Computed values

* P63mc phase of ZnO incorporating 2.6×10²¹ Mo atoms per cm³ in place of 6.25% of its Zn atoms, neutral dopants in a periodic supercell, undoped r2SCAN lattice parameters, without SOC: LAK on r²SCAN geometries (remark: not checked against measurements) calculated majority-spin in-gap impurity band centroid above the valence band edge 1.20 eV, calculated energy of the in-gap impurity band bottom in the majority-spin channel with respect to the valence band edge 1.12 eV, calculated energy above Ev of the top of the majority-spin impurity band in the band gap 1.31 eV, occupied fraction of the impurity-derived majority-spin gap states 100 %, Mo site-projected character of the majority-spin impurity band (IB) within the bandgap 73 %, contribution of the atoms neighboring Mo to the majority-spin in-gap impurity band 17 %
* 3C-SiC (F-43m) with N on 0.926% of the Si sites (4.5×10²⁰ cm⁻³), periodic array of neutral dopants, at the undoped r2SCAN lattice, site symmetry 3m, no spin-orbit coupling: TASK on r²SCAN geometries (remark: not checked against measurements) calculated majority-spin in-gap impurity band centroid above the valence band edge 1.08 eV, calculated energy of the in-gap impurity band bottom in the majority-spin channel with respect to the valence band edge 1.02 eV, calculated energy above Ev of the top of the majority-spin impurity band in the band gap 1.09 eV, occupied fraction of the impurity-derived majority-spin gap states 100 %, N site-projected character of the majority-spin impurity band (IB) within the bandgap 34 %, contribution of the atoms neighboring N to the majority-spin in-gap impurity band 33 %
* F-43m InP host with oxygen incorporated at 1.56% of the phosphorus lattice positions (3.1×10²⁰ cm⁻³), periodic doping, neutral charge state, lattice vectors held at pristine r2SCAN+rVV10 values, SOC off: TASK on r²SCAN geometries (remark: not checked against measurements; its carriers are neither clearly free nor bound) calculated majority-spin in-gap impurity band centroid above the valence band edge 1.20 eV, calculated energy of the in-gap impurity band bottom in the majority-spin channel with respect to the valence band edge 0.79 eV, calculated energy above Ev of the top of the majority-spin impurity band in the band gap 1.30 eV, occupied fraction of the impurity-derived majority-spin gap states 96 %, O site-projected character of the majority-spin impurity band (IB) within the bandgap 8 %, contribution of the atoms neighboring O to the majority-spin in-gap impurity band 36 %
* 4H-SiC (P63mc) with N on 2.78% of the Si sites (1.3×10²¹ cm⁻³), periodic array of neutral dopants, site beside 4 C (quasi-cubic), at the undoped r2SCAN lattice, site symmetry m, no spin-orbit coupling: DFT-r2SCAN (remark: not checked against measurements; another form is close in energy, and other methods may prefer it; the valence band edge is ill-defined) calculated majority-spin in-gap impurity band centroid above the valence band edge 0.94 eV, calculated energy of the in-gap impurity band bottom in the majority-spin channel with respect to the valence band edge 0.67 eV, calculated energy above Ev of the top of the majority-spin impurity band in the band gap 1.14 eV, occupied fraction of the impurity-derived majority-spin gap states 100 %, N site-projected character of the majority-spin impurity band (IB) within the bandgap 35 %, contribution of the atoms neighboring N to the majority-spin in-gap impurity band 31 %
* heavily N-doped 4H-SiC (P6_3mc) with 6.25% substitution on the Si sublattice (3.0×10²¹ cm⁻³), neutral dopant in a periodic supercell, quasi-cubic site with 4 C neighbors, undoped r2SCAN lattice parameters, Cs site symmetry, without SOC: HSE06 on r²SCAN geometries (remark: not checked against measurements; another form is close in energy, and other methods may prefer it; the valence band edge is ill-defined) calculated majority-spin in-gap impurity band centroid above the valence band edge 0.71 eV, calculated energy of the in-gap impurity band bottom in the majority-spin channel with respect to the valence band edge 0.47 eV, calculated energy above Ev of the top of the majority-spin impurity band in the band gap 1.00 eV, occupied fraction of the impurity-derived majority-spin gap states 100 %, N site-projected character of the majority-spin impurity band (IB) within the bandgap 28 %, contribution of the atoms neighboring N to the majority-spin in-gap impurity band 38 %
* P63mc 4H-SiC with 1.56% substitution of Si by Bi (7.6×10²⁰ cm⁻³), dopants: neutral and periodic, site: quasi-cubic, neighbors: 4 C, lattice: undoped r2SCAN, site symmetry: 3m, SOC: off: HSE06 on r²SCAN geometries (remark: not checked against measurements; another form is close in energy, and other methods may prefer it) calculated majority-spin in-gap impurity band centroid above the valence band edge 2.80 eV, calculated energy of the in-gap impurity band bottom in the majority-spin channel with respect to the valence band edge 2.36 eV, calculated energy above Ev of the top of the majority-spin impurity band in the band gap 2.87 eV, occupied fraction of the impurity-derived majority-spin gap states 99 %, Bi site-projected character of the majority-spin impurity band (IB) within the bandgap 32 %, contribution of the atoms neighboring Bi to the majority-spin in-gap impurity band 38 %
* P63mc phase of GaN incorporating 1.2×10²¹ Ge atoms per cm³ in place of 2.78% of its N atoms, neutral dopants in a periodic supercell, undoped r2SCAN lattice parameters, without SOC: TASK on r²SCAN geometries (remark: not checked against measurements; the valence band edge is ill-defined) calculated majority-spin in-gap impurity band centroid above the valence band edge 0.75 eV, calculated energy of the in-gap impurity band bottom in the majority-spin channel with respect to the valence band edge 0.31 eV, calculated energy above Ev of the top of the majority-spin impurity band in the band gap 1.13 eV, occupied fraction of the impurity-derived majority-spin gap states 100 %, Ge site-projected character of the majority-spin impurity band (IB) within the bandgap 30 %, contribution of the atoms neighboring Ge to the majority-spin in-gap impurity band 23 %
* F-43m InP host with germanium incorporated at 3.7% of the phosphorus lattice positions (7.3×10²⁰ cm⁻³), periodic doping, neutral charge state, lattice vectors held at pristine r2SCAN+rVV10 values, SOC off: LAK on r²SCAN geometries (remark: not checked against measurements; its carriers are neither clearly free nor bound; the valence band edge is ill-defined) calculated majority-spin in-gap impurity band centroid above the valence band edge 0.08 eV, calculated energy of the in-gap impurity band bottom in the majority-spin channel with respect to the valence band edge -0.04 eV, calculated energy above Ev of the top of the majority-spin impurity band in the band gap 0.26 eV, occupied fraction of the impurity-derived majority-spin gap states 70 %, Ge site-projected character of the majority-spin impurity band (IB) within the bandgap 18 %, contribution of the atoms neighboring Ge to the majority-spin in-gap impurity band 18 %